According to r²SCAN, LaRh2Si2 [I4/mmm] has a temperature coefficient of resistivity at room temperature of 0.38 % per K, a 77 K resistivity of 3.2 μΩ cm, a 8 nm wire resistivity at room temperature along the best of three axes of 24 μΩ cm, a current-weighted MFP at room temperature of 8.1 nm, a Drude scattering time τ at room temperature of 12 fs and an electronic thermal conductivity LσT at room temperature (Wiedemann–Franz) of 31 W m-1 K-1.
At the r²SCAN level, C11b WSi2 shows a temperature coefficient of resistivity at room temperature of 0.41 % per K, a 77 K resistivity of 0.98 μΩ cm, a 8 nm wire resistivity at room temperature along the best of three axes of 24 μΩ cm, a current-weighted MFP at room temperature of 51 nm, a Drude scattering time τ at room temperature of 64 fs and an electronic thermal conductivity LσT at room temperature (Wiedemann–Franz) of 71 W m-1 K-1.
According to r²SCAN, Ta3AlC2 MAX phase has a temperature coefficient of resistivity at room temperature of 0.41 % per K, a 77 K resistivity of 3.6 μΩ cm, a 8 nm wire resistivity at room temperature along the best of three axes of 94 μΩ cm, a current-weighted MFP at room temperature of 32 nm, a Drude scattering time τ at room temperature of 64 fs and an electronic thermal conductivity LσT at room temperature (Wiedemann–Franz) of 28 W m-1 K-1.
According to r²SCAN, LaY2Cu2Al7 [R-3m, #166] has a temperature coefficient of resistivity at room temperature of 0.38 % per K, a 77 K resistivity of 3.0 μΩ cm, a 8 nm wire resistivity at room temperature along the best of three axes of 40 μΩ cm, a current-weighted MFP at room temperature of 9.0 nm, a Drude scattering time τ at room temperature of 15 fs and an electronic thermal conductivity LσT at room temperature (Wiedemann–Franz) of 31 W m-1 K-1.
According to r²SCAN, ScCu2Al [Fm-3m] has a temperature coefficient of resistivity at room temperature of 0.37 % per K, a 77 K resistivity of 2.2 μΩ cm, a 8 nm wire resistivity at room temperature along the best of three axes of 22 μΩ cm, a current-weighted MFP at room temperature of 10 nm, a Drude scattering time τ at room temperature of 14 fs and an electronic thermal conductivity LσT at room temperature (Wiedemann–Franz) of 54 W m-1 K-1.
At the r²SCAN level, ErAu3 [Pmmn, #59] shows a temperature coefficient of resistivity at room temperature of 0.34 % per K, a 77 K resistivity of 3.4 μΩ cm, a 8 nm wire resistivity at room temperature along the best of three axes of 28 μΩ cm, a current-weighted MFP at room temperature of 12 nm, a Drude scattering time τ at room temperature of 13 fs and an electronic thermal conductivity LσT at room temperature (Wiedemann–Franz) of 48 W m-1 K-1.
At the PBEsol + spin-orbit coupling level, BaPtIn2 [Cmcm, #63] shows a temperature coefficient of resistivity at room temperature of 0.34 % per K, a 77 K resistivity of 6.4 μΩ cm, a 8 nm wire resistivity at room temperature along the best of three axes of 53 μΩ cm, a current-weighted MFP at room temperature of 7.8 nm, a Drude scattering time τ at room temperature of 12 fs and an electronic thermal conductivity LσT at room temperature (Wiedemann–Franz) of 25 W m-1 K-1.
At the r²SCAN level, Zr3AlO [Cmcm, #63] shows a temperature coefficient of resistivity at room temperature of 0.38 % per K, a 77 K resistivity of 5.0 μΩ cm, a 8 nm wire resistivity at room temperature along the best of three axes of 25 μΩ cm, a current-weighted MFP at room temperature of 4.5 nm, a Drude scattering time τ at room temperature of 9.8 fs and an electronic thermal conductivity LσT at room temperature (Wiedemann–Franz) of 19 W m-1 K-1.
At the r²SCAN level, Hf2PdSb3 [P-4m2, #115] shows a temperature coefficient of resistivity at room temperature of 0.35 % per K, a 77 K resistivity of 8.4 μΩ cm, a 8 nm wire resistivity at room temperature along the best of three axes of 51 μΩ cm, a current-weighted MFP at room temperature of 5.2 nm, a Drude scattering time τ at room temperature of 7.4 fs and an electronic thermal conductivity LσT at room temperature (Wiedemann–Franz) of 17 W m-1 K-1.
According to r²SCAN, ScZnAl2 [P4/mmm, #123] has a temperature coefficient of resistivity at room temperature of 0.39 % per K, a 77 K resistivity of 0.82 μΩ cm, a 8 nm wire resistivity at room temperature along the best of three axes of 20 μΩ cm, a current-weighted MFP at room temperature of 20 nm, a Drude scattering time τ at room temperature of 21 fs and an electronic thermal conductivity LσT at room temperature (Wiedemann–Franz) of 97 W m-1 K-1.
According to r²SCAN, Zr4Pd2N [Fd-3m, #227] has a temperature coefficient of resistivity at room temperature of 0.35 % per K, a 77 K resistivity of 29 μΩ cm, a 8 nm wire resistivity at room temperature along the best of three axes of 180 μΩ cm, a current-weighted MFP at room temperature of 1.9 nm, a Drude scattering time τ at room temperature of 7.4 fs and an electronic thermal conductivity LσT at room temperature (Wiedemann–Franz) of 4.8 W m-1 K-1.
At the PBEsol + spin-orbit coupling level, BaPdSn3 [I4mm] shows a temperature coefficient of resistivity at room temperature of 0.35 % per K, a 77 K resistivity of 4.1 μΩ cm, a 8 nm wire resistivity at room temperature along the best of three axes of 39 μΩ cm, a current-weighted MFP at room temperature of 11 nm, a Drude scattering time τ at room temperature of 13 fs and an electronic thermal conductivity LσT at room temperature (Wiedemann–Franz) of 37 W m-1 K-1.
At the r²SCAN level, Sc3Rh5B2 [P4/mbm, #127] shows a temperature coefficient of resistivity at room temperature of 0.40 % per K, a 77 K resistivity of 2.1 μΩ cm, a 8 nm wire resistivity at room temperature along the best of three axes of 13 μΩ cm, a current-weighted MFP at room temperature of 12 nm, a Drude scattering time τ at room temperature of 21 fs and an electronic thermal conductivity LσT at room temperature (Wiedemann–Franz) of 44 W m-1 K-1.
According to r²SCAN, LaMg4Cu [P-62m, #189] has a temperature coefficient of resistivity at room temperature of 0.36 % per K, a 77 K resistivity of 6.7 μΩ cm, a 8 nm wire resistivity at room temperature along the best of three axes of 24 μΩ cm, a current-weighted MFP at room temperature of 5.2 nm, a Drude scattering time τ at room temperature of 11 fs and an electronic thermal conductivity LσT at room temperature (Wiedemann–Franz) of 19 W m-1 K-1.
At the r²SCAN level, Zr5C3N2 [R-3m, #166] shows a temperature coefficient of resistivity at room temperature of 0.48 % per K, a 77 K resistivity of 0.81 μΩ cm, a 8 nm wire resistivity at room temperature along the best of three axes of 27 μΩ cm, a current-weighted MFP at room temperature of 11 nm, a Drude scattering time τ at room temperature of 12 fs and an electronic thermal conductivity LσT at room temperature (Wiedemann–Franz) of 55 W m-1 K-1.
At the r²SCAN level, SrNi3Ge2 [P63/mmc, #194] shows a temperature coefficient of resistivity at room temperature of 0.36 % per K, a 77 K resistivity of 2.3 μΩ cm, a 8 nm wire resistivity at room temperature along the best of three axes of 15 μΩ cm, a current-weighted MFP at room temperature of 10 nm, a Drude scattering time τ at room temperature of 16 fs and an electronic thermal conductivity LσT at room temperature (Wiedemann–Franz) of 58 W m-1 K-1.
At the PBEsol + spin-orbit coupling level, HfSb [P213, #198] shows a temperature coefficient of resistivity at room temperature of 0.35 % per K, a 77 K resistivity of 3.7 μΩ cm, a 8 nm wire resistivity at room temperature along the best of three axes of 41 μΩ cm, a current-weighted MFP at room temperature of 9.6 nm, a Drude scattering time τ at room temperature of 16 fs and an electronic thermal conductivity LσT at room temperature (Wiedemann–Franz) of 35 W m-1 K-1.
According to r²SCAN, Cu2Al3 [P-3m1, #164] has a temperature coefficient of resistivity at room temperature of 0.39 % per K, a 77 K resistivity of 0.79 μΩ cm, a 8 nm wire resistivity at room temperature along the best of three axes of 24 μΩ cm, a current-weighted MFP at room temperature of 22 nm, a Drude scattering time τ at room temperature of 19 fs and an electronic thermal conductivity LσT at room temperature (Wiedemann–Franz) of 110 W m-1 K-1.
At the r²SCAN level, CaNiRuB2 [I-4m2, #119] shows a temperature coefficient of resistivity at room temperature of 0.42 % per K, a 77 K resistivity of 5.1 μΩ cm, a 8 nm wire resistivity at room temperature along the best of three axes of 67 μΩ cm, a current-weighted MFP at room temperature of 13 nm, a Drude scattering time τ at room temperature of 27 fs and an electronic thermal conductivity LσT at room temperature (Wiedemann–Franz) of 16 W m-1 K-1.
At the r²SCAN level, CoGa4Al [I4/mcm, #140] shows a temperature coefficient of resistivity at room temperature of 0.36 % per K, a 77 K resistivity of 15 μΩ cm, a 8 nm wire resistivity at room temperature along the best of three axes of 89 μΩ cm, a current-weighted MFP at room temperature of 2.9 nm, a Drude scattering time τ at room temperature of 6.4 fs and an electronic thermal conductivity LσT at room temperature (Wiedemann–Franz) of 8.2 W m-1 K-1.
At the r²SCAN level, Ta5As4 [I4/m, #87] shows a temperature coefficient of resistivity at room temperature of 0.36 % per K, a 77 K resistivity of 7.3 μΩ cm, a 8 nm wire resistivity at room temperature along the best of three axes of 48 μΩ cm, a current-weighted MFP at room temperature of 6.8 nm, a Drude scattering time τ at room temperature of 15 fs and an electronic thermal conductivity LσT at room temperature (Wiedemann–Franz) of 15 W m-1 K-1.
According to PBEsol + spin-orbit coupling, hexagonal close-packed Re has a temperature coefficient of resistivity at room temperature of 0.36 % per K, a 77 K resistivity of 2.2 μΩ cm, a 8 nm wire resistivity at room temperature along the best of three axes of 21 μΩ cm, a current-weighted MFP at room temperature of 6.0 nm, a Drude scattering time τ at room temperature of 8.3 fs and an electronic thermal conductivity LσT at room temperature (Wiedemann–Franz) of 51 W m-1 K-1.
At the r²SCAN level, LaSn [Cmcm] shows a temperature coefficient of resistivity at room temperature of 0.35 % per K, a 77 K resistivity of 12 μΩ cm, a 8 nm wire resistivity at room temperature along the best of three axes of 42 μΩ cm, a current-weighted MFP at room temperature of 4.7 nm, a Drude scattering time τ at room temperature of 9.7 fs and an electronic thermal conductivity LσT at room temperature (Wiedemann–Franz) of 12 W m-1 K-1.
At the r²SCAN level, Tm2Au2Sn [P42/mnm] shows a temperature coefficient of resistivity at room temperature of 0.34 % per K, a 77 K resistivity of 8.8 μΩ cm, a 8 nm wire resistivity at room temperature along the best of three axes of 42 μΩ cm, a current-weighted MFP at room temperature of 9.7 nm, a Drude scattering time τ at room temperature of 11 fs and an electronic thermal conductivity LσT at room temperature (Wiedemann–Franz) of 19 W m-1 K-1.
According to PBEsol + spin-orbit coupling, TaMoN [P4/nmm, #129] has a temperature coefficient of resistivity at room temperature of 0.39 % per K, a 77 K resistivity of 1.6 μΩ cm, a 8 nm wire resistivity at room temperature along the best of three axes of 23 μΩ cm, a current-weighted MFP at room temperature of 16 nm, a Drude scattering time τ at room temperature of 14 fs and an electronic thermal conductivity LσT at room temperature (Wiedemann–Franz) of 63 W m-1 K-1.
According to PBEsol + spin-orbit coupling, Ti4MoIr3 [I4/mmm] has a temperature coefficient of resistivity at room temperature of 0.37 % per K, a 77 K resistivity of 6.1 μΩ cm, a 8 nm wire resistivity at room temperature along the best of three axes of 46 μΩ cm, a current-weighted MFP at room temperature of 4.1 nm, a Drude scattering time τ at room temperature of 9.8 fs and an electronic thermal conductivity LσT at room temperature (Wiedemann–Franz) of 19 W m-1 K-1.
At the PBEsol + spin-orbit coupling level, HfMoAs [P-62m, #189] shows a temperature coefficient of resistivity at room temperature of 0.37 % per K, a 77 K resistivity of 9.7 μΩ cm, a 8 nm wire resistivity at room temperature along the best of three axes of 47 μΩ cm, a current-weighted MFP at room temperature of 5.2 nm, a Drude scattering time τ at room temperature of 15 fs and an electronic thermal conductivity LσT at room temperature (Wiedemann–Franz) of 11 W m-1 K-1.
At the r²SCAN level, Sc3Se4 [Cmmm, #65] shows a temperature coefficient of resistivity at room temperature of 0.37 % per K, a 77 K resistivity of 3.5 μΩ cm, a 8 nm wire resistivity at room temperature along the best of three axes of 48 μΩ cm, a current-weighted MFP at room temperature of 9.5 nm, a Drude scattering time τ at room temperature of 15 fs and an electronic thermal conductivity LσT at room temperature (Wiedemann–Franz) of 26 W m-1 K-1.
According to r²SCAN, WGe2 [I4/mmm, #139] has a temperature coefficient of resistivity at room temperature of 0.37 % per K, a 77 K resistivity of 4.0 μΩ cm, a 8 nm wire resistivity at room temperature along the best of three axes of 36 μΩ cm, a current-weighted MFP at room temperature of 15 nm, a Drude scattering time τ at room temperature of 22 fs and an electronic thermal conductivity LσT at room temperature (Wiedemann–Franz) of 27 W m-1 K-1.
At the r²SCAN level, CuAl [P21/m, #11] shows a temperature coefficient of resistivity at room temperature of 0.38 % per K, a 77 K resistivity of 0.90 μΩ cm, a 8 nm wire resistivity at room temperature along the best of three axes of 19 μΩ cm, a current-weighted MFP at room temperature of 21 nm, a Drude scattering time τ at room temperature of 19 fs and an electronic thermal conductivity LσT at room temperature (Wiedemann–Franz) of 110 W m-1 K-1.
According to r²SCAN, L21 Pd2HfIn has a temperature coefficient of resistivity at room temperature of 0.34 % per K, a 77 K resistivity of 13 μΩ cm, a 8 nm wire resistivity at room temperature along the best of three axes of 66 μΩ cm, a current-weighted MFP at room temperature of 2.6 nm, a Drude scattering time τ at room temperature of 4.2 fs and an electronic thermal conductivity LσT at room temperature (Wiedemann–Franz) of 13 W m-1 K-1.
According to r²SCAN, SrAu2Al5 [Immm, #71] has a temperature coefficient of resistivity at room temperature of 0.37 % per K, a 77 K resistivity of 2.4 μΩ cm, a 8 nm wire resistivity at room temperature along the best of three axes of 29 μΩ cm, a current-weighted MFP at room temperature of 13 nm, a Drude scattering time τ at room temperature of 13 fs and an electronic thermal conductivity LσT at room temperature (Wiedemann–Franz) of 46 W m-1 K-1.